Q: What does DFT (LDA) give for a 2D sheet of GeGaSbTe4 (two layers, turned 180°, Te over Ga)?
A: The density of states within about 0.2 eV of the Fermi level is 0.664 states/eV per atom.

Q: What does SevenNet-l3i5 (machine-learned potential) give for CsSnClI2 (Pmmm)?
A: The energy of formation is -1.2 eV/atom.